Relaxed structures from a DFT study of interstitial O at the (011) twin boundary in MnP-type NiSi

They can include metastable forms and reference structures, such as a clean host or a free molecule. Learned potentials proposed many of the starting structures, and made any amorphous part.

A slab (80 Ni, 1 O and 80 Si atoms), relaxed in r2SCAN with the first 24 atoms held:
161
Lattice="5.111 6.4961 0 -5.111 6.4961 0 0 0 40.47" pbc="T T F"
Si -0.293 2.347 19.711
Si 0.298 5.595 19.711
Si -0.293 8.843 19.711
Si 0.298 12.091 19.711
Si -2.95 4.055 20.719
Si 2.161 4.055 20.719
Si -2.156 7.303 20.719
Si 2.955 7.303 20.719
Ni 1.278 2.13 21.662
Ni -1.276 2.772 21.68
Ni -1.273 5.379 21.662
Ni 3.838 5.378 21.662
Ni -3.829 6.02 21.68
Ni 1.282 6.02 21.68
Ni 1.278 8.627 21.662
Ni -1.276 9.268 21.68
Si -0.399 0.802 22.62
Si 0.404 4.05 22.62
Si -0.399 7.298 22.62
Si 0.404 10.546 22.62
Si -2.842 5.568 23.636
Si 2.269 5.568 23.636
Si -2.263 8.816 23.636
Si 2.848 8.816 23.636
Si 2.613 8.601 6.221
Si 2.188 5.412 6.543
Si -1.927 8.762 6.514
Si -2.732 5.281 6.569
Si -0.292 2.185 6.804
Ni -3.594 7.338 6.956
Ni 3.818 6.707 7.231
Ni 1.38 3.467 7.362
Ni -1.205 6.746 7.431
Ni 1.309 9.985 7.381
Ni -1.28 10.637 7.646
Ni -1.245 4.05 7.718
Ni 1.383 7.334 7.684
Si 0.424 12.057 8.129
Si 0.421 5.378 8.268
Si -0.298 8.676 8.309
Ni 0.251 1.296 8.957
Si -2.468 7.53 9.184
Si 3.05 7.497 9.223
Si -2.885 4.102 9.322
Si 2.244 3.959 9.387
Ni -1.249 5.506 9.934
Ni 3.881 5.405 10.019
Ni 1.257 8.676 10.056
Ni -3.798 5.984 10.338
Ni 1.361 6.091 10.258
Ni -1.189 9.223 10.336
Ni -1.431 2.799 10.523
O 1.246 3.196 10.672
Si -0.344 0.815 11.126
Si -0.34 7.32 11.108
Si 0.382 10.586 11.154
Si 0.154 4.396 11.281
Si -2.217 5.765 12.047
Si -2.886 9.035 12.015
Si 2.909 5.778 12.057
Si 2.17 9.02 12.155
Ni -3.858 7.113 12.827
Ni 1.239 7.068 12.889
Ni -1.258 10.335 12.874
Ni -1.241 3.832 12.962
Ni -1.309 7.651 13.189
Ni 3.809 7.684 13.187
Ni 1.318 10.924 13.24
Ni 1.319 4.455 13.292
Si 0.407 2.473 13.961
Si -0.373 5.744 14.036
Si 0.346 8.974 13.996
Si -0.358 12.241 13.989
Si -2.916 7.346 14.94
Si -2.204 4.124 15.01
Si 2.935 4.12 14.974
Si 2.209 7.355 14.955
Ni -1.229 2.171 15.717
Ni -1.242 8.655 15.734
Ni -3.882 5.415 15.753
Ni 1.248 5.421 15.759
Ni 1.321 2.75 16.064
Ni -1.323 6.006 16.105
Ni 3.805 6 16.081
Ni 1.308 9.24 16.081
Si 0.37 0.81 16.869
Si -0.36 4.049 16.875
Si 0.371 7.297 16.885
Si -0.369 10.543 16.883
Si -2.907 5.65 17.837
Si 2.216 5.652 17.833
Si -2.206 8.896 17.821
Si 2.908 8.893 17.813
Ni 1.243 3.718 18.597
Ni -1.238 6.967 18.603
Ni 3.877 6.968 18.6
Ni 1.244 10.21 18.601
Ni -1.331 4.266 18.979
Ni -3.774 7.522 18.974
Ni 1.341 7.52 18.985
Ni -1.334 10.764 18.984
Ni -1.215 4.238 24.356
Ni -3.89 7.487 24.355
Ni 1.221 7.487 24.354
Ni -1.215 10.735 24.355
Ni 1.318 3.692 24.743
Ni -1.312 6.94 24.743
Ni 3.799 6.94 24.742
Ni 1.318 10.188 24.743
Si -0.34 2.371 25.516
Si 0.346 5.62 25.515
Si -0.34 8.867 25.515
Si 0.346 12.116 25.516
Si -2.186 4.019 26.464
Si 2.925 4.019 26.464
Si -2.919 7.267 26.464
Si 2.192 7.267 26.464
Ni 1.244 2.716 27.267
Ni -1.238 5.964 27.267
Ni 3.873 5.964 27.267
Ni 1.244 9.212 27.267
Ni -1.315 2.133 27.596
Ni -3.79 5.382 27.596
Ni 1.321 5.381 27.595
Ni -1.315 8.63 27.596
Si 0.357 0.828 28.376
Si -0.351 4.076 28.376
Si 0.357 7.324 28.376
Si -0.351 10.572 28.376
Si -2.192 5.677 29.345
Si 2.919 5.677 29.345
Si -2.913 8.925 29.345
Si 2.198 8.925 29.345
Ni 1.252 4.367 30.131
Ni -1.246 7.616 30.131
Ni 3.865 7.616 30.131
Ni 1.252 10.864 30.131
Ni -1.32 3.787 30.439
Ni -3.785 7.034 30.438
Ni 1.326 7.035 30.439
Ni -1.32 10.283 30.438
Si 0.34 2.475 31.21
Si -0.333 5.723 31.21
Si 0.34 8.971 31.21
Si -0.334 12.219 31.21
Si -2.898 3.957 32.262
Si 2.213 3.957 32.262
Si -2.207 7.204 32.262
Si 2.904 7.204 32.262
Ni -1.206 2.645 32.952
Ni -3.9 5.893 32.953
Ni 1.212 5.893 32.953
Ni -1.206 9.141 32.952
Ni 1.279 2.01 33.189
Ni -1.272 5.258 33.189
Ni 3.839 5.258 33.189
Ni 1.278 8.506 33.189
Si -0.4 0.708 33.965
Si 0.406 3.956 33.965
Si -0.4 7.204 33.965
Si 0.406 10.452 33.965

A slab (80 Ni and 80 Si atoms), relaxed in r2SCAN with the first 24 atoms held:
160
Lattice="5.111 6.4961 0 -5.111 6.4961 0 0 0 40.47" pbc="T T F"
Si -0.293 2.347 19.711
Si 0.298 5.595 19.711
Si -0.293 8.843 19.711
Si 0.298 12.091 19.711
Si -2.95 4.055 20.719
Si 2.161 4.055 20.719
Si -2.156 7.303 20.719
Si 2.955 7.303 20.719
Ni 1.278 2.13 21.662
Ni -1.276 2.772 21.68
Ni -1.273 5.379 21.662
Ni 3.838 5.378 21.662
Ni -3.829 6.02 21.68
Ni 1.282 6.02 21.68
Ni 1.278 8.627 21.662
Ni -1.276 9.268 21.68
Si -0.399 0.802 22.62
Si 0.404 4.05 22.62
Si -0.399 7.298 22.62
Si 0.404 10.546 22.62
Si -2.842 5.568 23.636
Si 2.269 5.568 23.636
Si -2.263 8.816 23.636
Si 2.848 8.816 23.636
Si 2.579 8.633 6.288
Si -1.953 8.766 6.547
Si -2.776 5.277 6.601
Si 2.171 5.408 6.627
Si -0.311 2.202 6.754
Ni -3.647 7.331 6.974
Ni 3.806 6.731 7.275
Ni 1.347 3.457 7.406
Ni 1.244 9.987 7.432
Ni -1.264 6.757 7.475
Ni 1.341 7.346 7.729
Ni -1.311 10.644 7.694
Ni -1.295 4.034 7.752
Si 0.394 12.08 8.171
Si 0.36 5.391 8.272
Si -0.358 8.679 8.388
Ni 0.258 1.466 8.989
Si -2.529 7.55 9.218
Si 3.032 7.452 9.261
Si 2.207 3.868 9.448
Si -2.923 4.11 9.352
Ni 3.87 5.412 10.033
Ni -1.254 5.458 9.994
Ni 1.248 8.655 10.097
Ni 1.35 5.99 10.298
Ni -3.821 5.997 10.35
Ni -1.255 9.201 10.45
Ni -1.396 2.799 10.478
Si -0.291 0.905 11.144
Si 0.332 4.052 11.105
Si -0.34 7.256 11.13
Si 0.355 10.593 11.179
Si -2.934 9.063 12.02
Si -2.216 5.771 12.065
Si 2.943 5.801 12.078
Si 2.191 9.02 12.16
Ni -1.236 3.846 12.914
Ni -3.862 7.122 12.851
Ni 1.248 7.067 12.888
Ni -1.246 10.334 12.899
Ni 1.316 4.438 13.207
Ni -1.323 7.673 13.188
Ni 3.817 7.682 13.22
Ni 1.324 10.92 13.249
Si 0.381 2.497 14.013
Si -0.365 5.735 13.985
Si 0.351 8.965 13.996
Si -0.353 12.233 14
Si -2.913 7.355 14.944
Si -2.186 4.111 14.985
Si 2.904 4.104 14.958
Si 2.207 7.355 14.961
Ni -1.233 2.162 15.746
Ni -3.871 5.407 15.747
Ni 1.241 5.419 15.743
Ni -1.24 8.657 15.74
Ni 1.319 2.742 16.099
Ni -1.313 5.998 16.076
Ni 3.798 5.991 16.08
Ni 1.313 9.24 16.08
Si 0.372 0.791 16.873
Si -0.36 4.052 16.878
Si 0.369 7.296 16.88
Si -0.369 10.54 16.874
Si -2.899 5.646 17.828
Si 2.209 5.648 17.826
Si -2.201 8.897 17.829
Si 2.905 8.896 17.826
Ni 1.242 3.717 18.604
Ni -1.237 6.964 18.6
Ni 3.873 6.965 18.598
Ni 1.242 10.213 18.598
Ni -1.334 4.268 18.981
Ni -3.773 7.519 18.974
Ni 1.339 7.518 18.983
Ni -1.333 10.766 18.978
Ni -1.215 4.238 24.355
Ni -3.89 7.486 24.355
Ni 1.221 7.486 24.354
Ni -1.215 10.735 24.355
Ni 1.318 3.692 24.742
Ni -1.312 6.94 24.743
Ni 3.799 6.94 24.743
Ni 1.318 10.188 24.743
Si -0.34 2.37 25.515
Si 0.345 5.619 25.515
Si -0.34 8.866 25.515
Si 0.346 12.115 25.515
Si -2.186 4.017 26.464
Si 2.925 4.018 26.464
Si -2.919 7.266 26.464
Si 2.192 7.266 26.464
Ni 1.244 2.715 27.267
Ni -1.238 5.962 27.267
Ni 3.873 5.963 27.267
Ni 1.243 9.211 27.267
Ni -1.315 2.132 27.596
Ni -3.79 5.38 27.596
Ni 1.321 5.38 27.595
Ni -1.315 8.628 27.596
Si 0.357 0.826 28.376
Si -0.351 4.074 28.376
Si 0.357 7.322 28.376
Si -0.351 10.571 28.376
Si -2.192 5.675 29.345
Si 2.919 5.675 29.345
Si -2.913 8.923 29.345
Si 2.198 8.923 29.345
Ni 1.252 4.365 30.131
Ni -1.246 7.613 30.131
Ni 3.865 7.613 30.131
Ni 1.252 10.861 30.13
Ni -1.32 3.784 30.438
Ni -3.785 7.032 30.438
Ni 1.326 7.033 30.439
Ni -1.32 10.281 30.438
Si 0.34 2.472 31.21
Si -0.334 5.72 31.21
Si 0.34 8.969 31.21
Si -0.334 12.217 31.209
Si -2.899 3.954 32.261
Si 2.213 3.954 32.262
Si -2.207 7.202 32.261
Si 2.904 7.202 32.261
Ni -1.206 2.642 32.952
Ni -3.9 5.89 32.953
Ni 1.211 5.89 32.953
Ni -1.206 9.138 32.952
Ni 1.278 2.008 33.189
Ni -1.273 5.256 33.189
Ni 3.838 5.255 33.188
Ni 1.278 8.504 33.189
Si -0.401 0.706 33.965
Si 0.406 3.954 33.965
Si -0.4 7.202 33.965
Si 0.406 10.45 33.965

A slab (80 Ni, 1 O and 80 Si atoms), relaxed in r2SCAN with the first 24 atoms held:
161
Lattice="5.111 6.4961 0 -5.111 6.4961 0 0 0 40.47" pbc="T T F"
Si -0.293 2.347 19.711
Si 0.298 5.595 19.711
Si -0.293 8.843 19.711
Si 0.298 12.091 19.711
Si -2.95 4.055 20.719
Si 2.161 4.055 20.719
Si -2.156 7.303 20.719
Si 2.955 7.303 20.719
Ni 1.278 2.13 21.662
Ni -1.276 2.772 21.68
Ni -1.273 5.379 21.662
Ni 3.838 5.378 21.662
Ni -3.829 6.02 21.68
Ni 1.282 6.02 21.68
Ni 1.278 8.627 21.662
Ni -1.276 9.268 21.68
Si -0.399 0.802 22.62
Si 0.404 4.05 22.62
Si -0.399 7.298 22.62
Si 0.404 10.546 22.62
Si -2.842 5.568 23.636
Si 2.269 5.568 23.636
Si -2.263 8.816 23.636
Si 2.848 8.816 23.636
Si -2.956 5.705 6.501
Si 2.156 5.705 6.502
Si -2.15 8.953 6.502
Si 2.961 8.953 6.503
Ni 1.284 3.758 7.286
Ni -1.278 7.006 7.285
Ni 3.833 7.006 7.285
Ni 1.284 10.254 7.286
Ni -1.343 4.395 7.514
Ni -3.763 7.643 7.513
Ni 1.348 7.643 7.513
Ni -1.342 10.891 7.514
Si -0.346 2.458 8.21
Si 0.352 5.706 8.21
Si -0.347 8.954 8.21
Si 0.353 12.202 8.211
Si -2.885 4.22 9.261
Si 2.226 4.22 9.261
Si -2.221 7.468 9.26
Si 2.891 7.468 9.261
Ni 1.234 2.286 10.026
Ni -1.228 5.534 10.027
Ni 3.883 5.534 10.027
Ni 1.234 8.782 10.026
Ni -1.304 2.861 10.344
Ni -3.801 6.109 10.344
Ni 1.31 6.109 10.344
Ni -1.305 9.358 10.344
Si -0.355 0.924 11.129
Si 0.36 4.173 11.129
Si -0.355 7.421 11.129
Si 0.36 10.669 11.129
Si -2.196 5.813 12.093
Si 2.915 5.814 12.092
Si -2.908 9.061 12.092
Si 2.203 9.061 12.092
Ni -1.236 3.87 12.882
Ni -3.869 7.118 12.881
Ni 1.242 7.118 12.881
Ni -1.236 10.366 12.881
Ni 1.319 4.454 13.208
Ni -1.314 7.702 13.209
Ni 3.798 7.702 13.208
Ni 1.319 10.951 13.208
Si 0.366 2.51 13.997
Si -0.359 5.758 13.998
Si 0.365 9.006 13.998
Si -0.359 12.254 13.998
Si -2.194 4.118 14.962
Si 2.918 4.118 14.962
Si -2.912 7.366 14.962
Si 2.199 7.366 14.962
Ni -1.236 2.172 15.736
Ni -3.87 5.42 15.737
Ni 1.241 5.42 15.737
Ni -1.236 8.668 15.737
Ni 1.317 2.752 16.084
Ni -1.312 6.001 16.085
Ni 3.8 6.001 16.085
Ni 1.317 9.248 16.084
Si 0.369 0.806 16.876
Si -0.363 4.053 16.875
Si 0.369 7.302 16.876
Si -0.363 10.549 16.875
Si -2.903 5.648 17.825
Si 2.208 5.649 17.825
Si -2.203 8.897 17.824
Si 2.909 8.896 17.824
Ni 1.243 3.717 18.601
Ni -1.237 6.965 18.601
Ni 3.874 6.965 18.601
Ni 1.243 10.213 18.601
Ni -1.333 4.27 18.976
Ni -3.772 7.519 18.978
Ni 1.339 7.519 18.979
Ni -1.333 10.767 18.976
Ni -1.214 4.24 24.352
Ni -3.888 7.49 24.36
Ni 1.218 7.49 24.358
Ni -1.215 10.729 24.355
Ni 1.318 3.693 24.744
Ni -1.314 6.941 24.742
Ni 3.799 6.94 24.738
Ni 1.317 10.186 24.746
Si -0.339 2.371 25.511
Si 0.344 5.623 25.513
Si -0.339 8.862 25.532
Si 0.352 12.117 25.51
Si -2.185 4.022 26.46
Si 2.92 4.008 26.462
Si -2.923 7.271 26.473
Si 2.19 7.265 26.463
Ni 3.875 5.963 27.236
Ni 1.233 2.715 27.28
Ni -1.239 5.966 27.261
Ni 1.259 9.207 27.281
Ni -1.312 2.133 27.585
Ni -3.784 5.384 27.595
Ni 1.321 5.383 27.584
Ni -1.319 8.623 27.621
Si -0.358 10.581 28.332
Si 0.314 0.807 28.394
Si -0.367 4.085 28.372
Si 0.354 7.311 28.393
Si 2.953 5.693 29.329
Si -2.175 5.665 29.351
Si -2.95 8.886 29.364
Si 2.25 8.9 29.357
Ni 1.264 4.377 30.05
Ni 1.246 10.842 30.07
Ni -1.257 7.606 30.157
Ni 3.86 7.571 30.278
Ni -3.819 6.989 30.431
Ni 1.351 7.008 30.431
Ni -1.327 10.257 30.375
Ni -1.29 3.796 30.46
Si 0.383 8.952 31.126
Si 0.34 2.439 31.238
Si -0.221 5.68 31.303
Si -0.314 12.14 31.312
Si 2.394 4.282 32.147
Si -2.974 3.936 32.231
Si -2.22 7.021 32.155
Si 2.864 7.084 32.453
O 1.361 2.937 32.591
Ni -1.128 9.166 32.749
Ni -1.361 2.558 32.814
Ni -3.895 5.822 33.041
Ni 1.222 8.441 33.142
Ni -1.27 5.145 33.173
Ni 1.139 5.85 33.251
Ni 3.921 5.32 33.403
Si -0.125 0.951 33.893
Si 0.32 3.614 33.958
Si -0.629 7.288 34.005
Ni -2.963 8.023 33.986
Si 0.393 10.34 34.003
